Compound & Space group & System & Method & Remark & Electron-wind coefficient K, the wind's effective charge times the resistivity (negative if pushed along the electron flow) (current along the jump) [μΩ cm] \\
\hline
Al$_{8}$Mo$_{3}$ & C2/m & single Mo self-diffusion hop by the vacancy mechanism, Mo(4i) → equivalent site, d = 3.63 Å, fractional (Δx, Δy, Δz) = (0, -1, 0), cell angle β = 101° & LAK + a wind-force scattering model & the same calculation in r2SCAN missed its lab check; the scattering model may not suit this case; may be far off, as the crystal has few carriers; the calculated sign isn't robust; its sign is often wrong in transition metals & 1799 \\
W (tungsten) & Im$\bar{3}$m & hop of a single Cr impurity into an adjacent W vacancy, jump distance 2.74 Å, fractional displacement (0.5, 0.5, 0.5) & PBEsol + a wind-force scattering model & the same calculation in r2SCAN missed its lab check; the functionals differ widely; its sign is often wrong in transition metals & -127 \\
Mo$_{5}$Si$_{3}$ (pentamolybdenum trisilicide) & I4/mcm & single Mo self-diffusion hop by the vacancy mechanism, 2.45 Å hop between symmetry-equivalent Mo sites (Wyckoff 4b), jump vector (0, 0, -0.5) in fractional coordinates & PBEsol + a wind-force scattering model & the same calculation in r2SCAN missed its lab check; its sign is often wrong in transition metals & -231 \\
Au (gold) & Fm$\bar{3}$m & hop of a single Ti impurity into an adjacent Au vacancy, jump distance 2.92 Å, fractional displacement (0, 0.5, 0.5) & r2SCAN + a wind-force scattering model & this method missed its lab check; rough, as its electronic state may switch along the path; the functionals differ widely; not relaxed in its magnetic state & -247 \\
Cu3Al & Pmmn & jump of one host Cu atom into a neighboring Cu vacancy, 2.57 Å jump with fractional vector -0.5, -0.25, 0.17, from the 2b Cu site to the 4e Cu site, with the a axis shorter than b & PBEsol + a wind-force scattering model & the same calculation in r2SCAN missed its lab check & -68 \\
Al$_{4}$Ca & I4/mmm & single Al self-diffusion hop by the vacancy mechanism, initial site Al 4d, final site Al 4e, d = 2.65 Å, fractional (Δx, Δy, Δz) = (0, 0.5, 0.14) & LAK + a wind-force scattering model & the same calculation in r2SCAN missed its lab check; the scattering model may not suit this case & -96 \\
Ni$_{2}$Si (dinickel silicide) & Pnma & single Ni self-diffusion hop by the vacancy mechanism, diffusion step of 2.56 Å between Ni sites, from 4c (closest atom Si, 2.32 Å away) to 4c (closest atom Si, 2.29 Å away), displacement -0.13, 0, -0.35 in lattice coordinates & LAK + a wind-force scattering model & the same calculation in r2SCAN missed its lab check; its sign is often wrong in transition metals & -245 \\
Ru (ruthenium) & P6$_{3}$/mmc & hop of a single Zr impurity into an adjacent Ru vacancy, jump distance 2.7 Å, fractional displacement (1, 1, 0) & RPBE + a wind-force scattering model & the same calculation in r2SCAN missed its lab check; its sign is often wrong in transition metals & 57 \\
Ta & Im-3m & jump of one solute Mg atom into a neighboring Ta vacancy, 2.86 Å jump with fractional vector 0.5, 0.5, 0.5 & RPBE + a wind-force scattering model & the same calculation in r2SCAN missed its lab check; its sign is often wrong in transition metals & 52 \\
LaSi$_{2}$ (lanthanum disilicide) & I4$_{1}$/amd & single Si self-diffusion hop by the vacancy mechanism, jump distance 2.44 Å, fractional displacement (-0.5, 0, 0.08) & PBEsol + a wind-force scattering model & the same calculation in r2SCAN missed its lab check; its sign is often wrong in transition metals & -185 \\
Ag (silver) & Fm$\bar{3}$m & hop of a single In impurity into an adjacent Ag vacancy, jump distance 2.9 Å, fractional displacement (0, 0.5, 0.5) & RPBE + a wind-force scattering model & the same calculation in r2SCAN missed its lab check & -279 \\
AlMo$_{3}$ & Pm$\bar{3}$n & single Al self-diffusion hop by the vacancy mechanism, jump distance 4.28 Å, fractional displacement (0.5, 0.5, 0.5) & PBEsol + a wind-force scattering model & the same calculation in r2SCAN missed its lab check; the scattering model may not suit this case; its sign is often wrong in transition metals & 129 \\